DFT (PBEsol) gives Sn2Si3 (space group #12) (with the lattice vectors of Ge2Si3) a mean nearest-neighbour distance of 2.352 Å and a mean Sn-site bond distance (CN = 4) of 2.421 Å.
DFT (PBEsol) predicts that YAl3N4 (space group Pm-3m) (on the lattice of YSc3N4) has a mean nearest-neighbour distance of 2.292 Å and a mean Al-site bond distance (CN = 6) of 2.292 Å.